DFT results

PET-OMat-S (machine-learned potential) predicts that MoNiSi (F-43m, no. 216) has an E<sub>form</sub> of 0.03 eV/atom.
PBE predicts that TmFe6Au3Al (R-3c) has an E<sub>form</sub> of 0.09 eV/atom.
r²SCAN predicts that ordered Sc<sub>0.5</sub>Ga<sub>0.5</sub>N (R-3m, no. 166) has an E<sub>form</sub> of -1.15 eV/atom.
PBE predicts that Co8Si3Ge (Pm) (spins ferromagnetic) (remark: doubtful) has an E<sub>form</sub> of -0.37 eV/atom.